{"compound": "VFeIr6", "space_group": "P4/mmm", "method": "DFT (r2SCAN)", "mean Bader charge (V) [e]": 1.42, "mean Bader charge (Fe) [e]": 0.91, "mean Bader charge (Ir) [e]": -0.39}
{"compound": "BaAuGa2Sn", "space_group": "Imm2", "method": "DFT (r2SCAN)", "mean Bader charge (Ba) [e]": 1.27, "mean Bader charge (Au) [e]": -1.11, "mean Bader charge (Ga) [e]": -0.07, "mean Bader charge (Sn) [e]": -0.02}
{"compound": "Cd2Cl8CsLa", "space_group": "P-1", "method": "r²SCAN+rVV10", "mean Bader charge (Cs) [e]": 0.89, "mean Bader charge (La) [e]": 2.14, "mean Bader charge (Cd) [e]": 1.22, "mean Bader charge (Cl) [e]": -0.68}
{"compound": "ordered Sr0.95Ca0.05", "space_group": "P4/mmm", "method": "DFT (r2SCAN)", "mean Bader charge (Sr) [e]": 0.07, "mean Bader charge (Ca) [e]": -1.28}